{"formula": "FePtNi2", "sg": "I-4m2", "case": "(100) surface, 5.4 Å film", "xc": "r²SCAN", "surface formation energy [J m-2]": 2.4}
{"formula": "CoNiCu3", "sg": "R3m", "case": "(11-20) surface, 5.0 Å film", "xc": "r²SCAN", "electron work function [eV]": 4.4}
{"formula": "MnAl (manganese aluminum)", "sg": "Pm-3m, cubic", "observed": "MnAl (τ, P4/mmm): ordered moment = 1.94 μB (for Mn)", "xc": "r²SCAN", "density of states N(E) averaged over approximately EF ± 0.4 eV [states/eV per atom]": 0.508, "spin polarization ratio near the Fermi energy [%]": -39.35, "max. atomic spin moment ms [Bohr magnetons]": 3.377}
{"formula": "W₂Mo₂S₇Te", "sg": "Pm, monoclinic", "case": "substitutional Bi on the Mo site (next to 5 S and 1 Te), 1 in 4", "xc": "TASK", "remark": "doubtful", "net spin magnetic moment per cell [Bohr magnetons]": 0.324, "max. atomic spin moment ms [Bohr magnetons]": 0.193}